Compound	Symmetry	Case	Theory	Remark	Result
rutile germanium(IV) oxide	P4₂/mnm, No. 136	Os_Ge defect, charge +1, spin 3/2, about D2h symmetry, nucleus: O with 3 Ge at 1.88 to 1.91 Å, 3.45 Å from the atom with the most spin, mean of 4 alike	r2SCAN on HSE06 geometries	the ground state is unsure; in a test radical the isotropic part was over 25% off the all-electron value	¹⁷O hyperfine coupling (A_xx + A_yy + A_zz)/3 -3.28 MHz; ¹⁷O dipolar hyperfine coupling T (A∥ = a_iso + 2T) -0.57 MHz
corundum (aluminum(III) oxide)	-	(Hᵢ + Hf_Al) complex, charge -1, spin 1/2, about C1 symmetry, nucleus: O with 3 Al at 1.81 to 1.91 Å and 1 Hf at 2.09 Å, 2.09 Å from the atom with the most spin	DD-PBE0 on HSE06 geometries	-	¹⁷O hyperfine coupling (A_xx + A_yy + A_zz)/3 1.71 MHz; ¹⁷O dipolar hyperfine coupling T (A∥ = a_iso + 2T) -5.39 MHz; Voronoi spin population of the atom 0.060 electrons
MgO	Fm-3m	Sc on Mg's site next to a vacancy of Mg, charge +1, spin 1, about C2v symmetry, nucleus: O with 6 Mg at 2.08 to 2.14 Å, 2.94 Å from the atom with the most spin, mean of 4 alike	DFT-HSE06	HSE06, which gave the structure, may spread the hole too far	¹⁷O hyperfine coupling (A_xx + A_yy + A_zz)/3 -1.04 MHz; ¹⁷O dipolar hyperfine coupling T (A∥ = a_iso + 2T) -2.54 MHz; e²qQ/h for ¹⁷O -0.70 MHz; η_EFG 0.54; Voronoi spin population of the atom 0.028 electrons; s-projected spin magnetization within the atom's PAW sphere 0.001 electrons
monoclinic hafnium(IV) oxide	P2₁/c, No. 14	(Liᵢ + Lu_Hf) complex, charge +1, spin 1/2, about C1 symmetry, nucleus: O with 1 Li at 1.80 Å, 2 Hf at 2.05 to 2.16 Å and 1 Lu at 2.21 Å, 2.82 Å from the atom with the most spin	r2SCAN on HSE06 geometries	in a test radical the isotropic part was over 25% off the all-electron value	¹⁷O hyperfine coupling (A_xx + A_yy + A_zz)/3 -12.8 MHz; ¹⁷O dipolar hyperfine coupling T (A∥ = a_iso + 2T) -9.52 MHz
baddeleyite (zirconium(IV) oxide)	-	(N_O + C_O) complex, charge +2, spin 1/2, on the O site with 3 Zr at a mean 2.09 Å and the O site with 3 Zr at a mean 2.09 Å, about C1 symmetry, nucleus: O with 4 Zr at 2.13 to 2.29 Å, 2.61 Å from the atom with the most spin	DFT-HSE06	-	¹⁷O hyperfine coupling (A_xx + A_yy + A_zz)/3 -11.5 MHz; ¹⁷O dipolar hyperfine coupling T (A∥ = a_iso + 2T) -2.46 MHz; e²qQ/h for ¹⁷O -0.93 MHz; η_EFG 0.20; Voronoi spin population of the atom 0.020 electrons; s-projected spin magnetization within the atom's PAW sphere 0.001 electrons
HfZrO4	Pc	Al on Hf's site next to W on Hf's site, polar orthorhombic phase, Hf and Zr in alternate (001) planes, charge 0, spin 1/2, about C1 symmetry, nucleus: O with 1 W at 2.04 Å, 2 Zr at 2.15 to 2.34 Å and 1 Hf at 2.31 Å, 2.04 Å from the atom with the most spin	DFT-HSE06	-	¹⁷O hyperfine coupling (A_xx + A_yy + A_zz)/3 0.30 MHz; ¹⁷O dipolar hyperfine coupling T (A∥ = a_iso + 2T) -5.21 MHz; e²qQ/h for ¹⁷O -2.15 MHz; η_EFG 0.64; Voronoi spin population of the atom 0.041 electrons; p-orbital spin population in the atom's PAW sphere 0.012 electrons
zircon-type hafnium(IV) silicate	-	Ge_Hf defect, charge +1, spin 1/2, about C1 symmetry, nucleus: O with 1 Si at 1.64 Å and 2 Hf at 2.15 to 2.24 Å, 2.53 Å from the atom with the most spin	DFT-HSE06	-	¹⁷O hyperfine coupling (A_xx + A_yy + A_zz)/3 -18.1 MHz; ¹⁷O dipolar hyperfine coupling T (A∥ = a_iso + 2T) -19.1 MHz; e²qQ/h for ¹⁷O 2.21 MHz; η_EFG 0.83; Voronoi spin population of the atom 0.109 electrons; s-projected spin magnetization within the atom's PAW sphere 0.003 electrons
monoclinic gallium sesquioxide	-	(Be_Ga + Be_Ga) complex, charge -1, spin 1/2, on the Ga site with 4 O at a mean 1.84 Å and the Ga site with 4 O at a mean 1.84 Å, about Cs symmetry, nucleus: O with 3 Ga at 1.84 to 1.94 Å, 2.64 Å from the atom with the most spin	PBEsol on HSE06 geometries	-	¹⁷O hyperfine coupling (A_xx + A_yy + A_zz)/3 -11.9 MHz; ¹⁷O dipolar hyperfine coupling T (A∥ = a_iso + 2T) -18.6 MHz; e²qQ/h for ¹⁷O 4.10 MHz; Voronoi spin population of the atom 0.114 electrons
alpha-quartz silicon(IV) oxide	P3₂21, No. 154	(S_O + Al_Si) complex, charge 0, spin 1/2, about C1 symmetry, nucleus: O with 2 Si at 1.62 Å, 3.11 Å from the atom with the most spin	DD-PBE0 on HSE06 geometries	-	¹⁷O hyperfine coupling (A_xx + A_yy + A_zz)/3 -10.6 MHz; ¹⁷O dipolar hyperfine coupling T (A∥ = a_iso + 2T) -2.72 MHz; e²qQ/h for ¹⁷O -5.49 MHz; Voronoi spin population of the atom 0.020 electrons
hexagonal lanthanum sesquioxide	-	(Sr_La + Hf_La) complex, charge +1, spin 1/2, about C1 symmetry, nucleus: O with 1 Hf at 2.01 Å and 3 La at 2.52 to 2.81 Å, part of the defect, 2.42 Å from the atom with the most spin	DFT-HSE06	a lower, rearranged state exists	¹⁷O hyperfine coupling (A_xx + A_yy + A_zz)/3 -41.2 MHz; ¹⁷O dipolar hyperfine coupling T (A∥ = a_iso + 2T) -36.4 MHz; e²qQ/h for ¹⁷O -3.61 MHz; η_EFG 0.24; Voronoi spin population of the atom 0.222 electrons; s-projected spin magnetization within the atom's PAW sphere 0.007 electrons